DFT results

[r2SCAN] BaCaSb [P4/nmm]: lattice parameter a = 4.995 Å, c lattice constant = 8.959 Å, calculated density = 4.444 g cm⁻³, avg. NN distance rNN = 3.380 Å, minimum interatomic distance = 3.248 Å
[HSE06] Al4Pd2LaSi [P4/nmm, tetragonal], Sn(Si) defect, 1/4 substitution: ΔE_sub = 0.43 eV
[mTASK] RuTiSi [Pnma, orthorhombic], (010) face, t_film = 5.9 Å: electron work function = 4.05 eV
[r2SCAN] CsMg2Zn2As3 [P-4m2], neutral Cs interstitial, 32-atom cell, from the pure elements: formation enthalpy = 5.77 eV
[WC] ScRbGeCl6 [P312, trigonal], V(Cl)^{0} defect, 27-atom supercell: total spin magnetic moment of the cell = 1 μ_B, largest on-site spin moment = 0.204 μ_B
[BEEF-vdW] ordered Hf0.5Ti0.5WSi2 [Pm, monoclinic], Al(Si) defect (site 1 of 4), 1/16 substitution: electronic DOS in a window of about ±0.4 eV centered on the Fermi energy = 0.512 states/eV per atom
[HSE06] ordered Cd0.5Hg0.5Se0.5Te0.5 [P3m1, trigonal], P(Se) defect (site 1 of 3), 1/9 substitution: ΔE_sub = 1.72 eV
[r²SCAN+SOC] Ta4TiC5 [R-3m], B substituting for C (site 2 of 3), 1 in 20: electronic DOS in a window of about ±0.4 eV centered on the Fermi energy = 0.296 states/eV per atom
[r2SCAN] Zn3AuCa [Cmcm, orthorhombic], (110) face, t_film = 20.5 Å: avg. NN distance rNN = 2.649 Å, distance between the top and bottom atomic planes of the slab = 18.66 Å, minimum interatomic distance = 2.509 Å
[PBEsol] Sc4AsTe4 [C2/m, monoclinic]: electronic DOS in a window of about ±0.4 eV centered on the Fermi energy = 0.331 states/eV per atom
[HSE12s] Mo2Rh2Pt5 [C2/m], (001) surface, 15.6 Å film: electron work function = 4.96 eV
[r2SCAN] InNiY2 [P4/mmm, tetragonal], (110) face, t_film = 12.0 Å: avg. NN distance rNN = 2.897 Å, distance between the top and bottom atomic planes of the slab = 9.784 Å, minimum interatomic distance = 2.647 Å
[vdW-DF-cx] ordered ZrCuGe0.5Si0.5Sb [P-4m2, tetragonal]: electronic DOS in a window of about ±0.4 eV centered on the Fermi energy = 0.260 states/eV per atom
[PET-OMAD-S+D3(BJ) (machine-learned potential)] ordered Al0.5Ga0.5N [P3m1, trigonal], (11-20) face, t_film = 7.9 Å: surface energy γ = 2.53 J/m²
[LAK] Zr2Hf [P-62m, hexagonal]: electronic DOS in a window of about ±0.4 eV centered on the Fermi energy = 0.865 states/eV per atom
[r²SCAN+SOC] RhPtPd2Ga2 [Pmc21]: electronic DOS in a window of about ±0.4 eV centered on the Fermi energy = 0.457 states/eV per atom
[HISS] Co2SrSb2 [I4/mmm, tetragonal], (101) face, t_film = 8.0 Å: net magnetic moment μ = 0.63 μB per atom
[optB88-vdW] L12 Ir3Ti [Pm-3m, cubic], (111) face, t_film = 6.6 Å: electron work function = 5.34 eV
[HSE06] CoRh [I41/amd, tetragonal], (100) face, t_film = 3.6 Å: net magnetic moment μ = 1.70 μB per atom
[r2SCAN] SnGe2 [Imma, orthorhombic], (001) face, d_slab = 9.0 Å, hydrogen termination: theoretical direct band gap = 0.508 eV
[HSE06] Al3Ag8 [C2/m, monoclinic], (001) face, t_film = 10.1 Å: electronic DOS in a window of about ±0.2 eV centered on the Fermi energy = 0.242 states/eV per atom
[optB86b-vdW] Hf10VSnSb4 [C2], W substituting for Hf (6-fold site), 1 in 20: electronic DOS in a window of about ±0.4 eV centered on the Fermi energy = 0.792 states/eV per atom
[PBEsol] InAl5P6 [C222], Si substituting for P (next to 3 Al and 1 In), 1 in 12 (remark: doubtful): ΔE_sub = 2.25 eV
[r²SCAN+rVV10] LaSbO4 [C2/c, monoclinic], Bi(La) defect, 1/8 substitution: ΔE_sub = 6.37 eV
[MACE-MPA-0 (machine-learned potential)] CoZrGe [P4/nmm, tetragonal]: mean atomic volume = 15.9 Å3/atom
[MACE-MPA-0 (machine-learned potential)] TiTaGe [P-62m]: single-crystal elastic constant C44 = 126.5 GPa, ν_VRH = 0.286, longitudinal sound velocity vl (polycrystalline) = 5.600 km s⁻¹, speed of sound (shear waves, polycrystal) = 3.063 km s⁻¹, Debye temperature (elastic) = 402.7 K
[LDA] ScTiNi4Al2 [P4/mmm], Cd substituting for Al (14-fold site), 1 in 8 (remark: doubtful: it includes the strain energy of another functional's geometry): ΔE_sub = 1.11 eV
[PBEsol] Ni4Cu2Ag [Amm2]: net magnetic moment μ = 0.26 μB per atom
[PBEsol] AgY3Mg2 [P4/mmm, tetragonal], V(Mg)^{0} defect, 24-atom cell, chemical potentials of the pure elements: formation enthalpy = 1.54 eV
[PBEsol] Au2YMg [Fm-3m, cubic]: electronic DOS in a window of about ±0.4 eV centered on the Fermi energy = 0.524 states/eV per atom
[HSE06] CaO2 [C2/c], Y substituting for Ca, 5.56% Y: theoretical largest gap near EF = 3.514 eV, theoretical occupied-unoccupied gap = 0.000 eV
[vdW-DF3-opt2] PtCaP [P-6m2, hexagonal]: electronic DOS in a window of about ±0.4 eV centered on the Fermi energy = 0.422 states/eV per atom